First-principles data

At the r2SCANh level, hexagonal lanthanum oxide shows a theoretical smallest direct band-gap energy Eg,dir of 5.16 eV, a theoretical band gap with SOC of 5.03 eV, a calculated density of 6.61 g/cm3 and an energy relative to competing phases of -471 meV/atom. In experiments on La2O3 (P-3m1), the band gap is 6.0 eV and the density is 6.58 g/cm³. In experiments on La2O3 (C-form, Ia-3), the optical gap is 5.6 eV (film, onset of strong absorption, UV absorption edge). According to r²SCAN, Sr2Cu5Al5 (Amm2) has a net spin moment of 0.00 μB/atom.